Calculated properties

| formula | symmetry | system | functional | remark | result |
|---|---|---|---|---|---|
| C$_{16}$H$_{11}$BrO | No. 14 | at 1.5 GPa | r2SCAN+rVV10 | - | theoretical smallest direct gap 1.922 eV |
| Sc$_{2}$Ba$_{2}$O$_{5}$ | No. 123 | at 9 GPa | HSE06 hybrid DFT | doubtful: two programs disagree under PBEsol | theoretical smallest direct gap 3.067 eV |
| CdLi$_{2}$Te$_{2}$ | No. 11 | at 0.5 GPa | GW (G₀W₀@HSE06) | - | theoretical smallest direct gap 1.794 eV |
| CuSc$_{5}$Se$_{6}$S$_{2}$ | No. 160 | - | BLYP | - | theoretical smallest direct gap 1.047 eV |
| Rb$_{3}$SbO$_{4}$ | No. 44 | - | HSE06 hybrid DFT | - | theoretical smallest direct gap 4.009 eV; hole mass (harmonic mean over directions) 3.823 m_e |
| ordered Rb$_{2}$K$_{4}$Sb$_{0.5}$As$_{0.5}$Bi | No. 44 | at 2 GPa | HSE06 hybrid DFT | - | theoretical smallest direct gap 0.706 eV |
| Y$_{2}$SrBaO$_{5}$ | No. 2 | -0.75% biaxial strain in the (001) plane | HSE06 hybrid DFT | - | theoretical smallest direct gap 4.714 eV |
| orthorhombic AlYO$_{3}$ | - | +0.5% biaxial strain in the (001) plane | HSE06 hybrid DFT | - | theoretical smallest direct gap 7.516 eV; energy relative to the unstrained cell 0.500 meV/atom; mean in-plane stress, positive in tension 1.861 GPa |
| BiAlCa$_{2}$O$_{6}$ | No. 87 | - | HSE06 hybrid DFT | - | theoretical smallest direct gap 3.054 eV |
| SnMg$_{2}$Se$_{4}$ | No. 36 | - | HSE06 hybrid DFT | - | theoretical smallest direct gap 1.270 eV |
| Rb2SrCdSb2 | P-4m2 | - | AK13 | - | theoretical smallest direct gap 1.717 eV |
| SbN$_{9}$ | No. 148 | at 1 GPa | evGW0@r2SCAN | - | theoretical smallest direct gap 5.011 eV; median energy of the optical transitions 8.106 eV |